Compound; Case; Method; Remark; Result
Si substituting for Al at the coincidence interface of Al-terminated θ-CuAl2(001) with two sheets of graphene; 1 solute per 1.08 nm², 3:20 surface-cell coincidence, twist 15°, graphene strain 3.5% and -0.4%; r²SCAN+rVV10; "not checked against measurements; an idealized interface, with no sites tried inside the graphene"; substitutional-solute segregation energy to the CuAl₂ fracture surface from bulk CuAl₂ (negative for favorable segregation) -0.22 eV
Cl substituting for Al at the coincidence interface of Al-terminated θ-CuAl2(001) with TiN(001); area per solute 0.72 nm², supercell with 1:4 surface cells, rotation angle 0°, in-plane strains in TiN of 0.3% and 0.3%; r²SCAN; "not checked against measurements; an idealized interface, with no sites tried inside the TiN"; energy change on moving a substitutional solute atom from bulk CuAl₂ to the TiN fracture surface -2.87 eV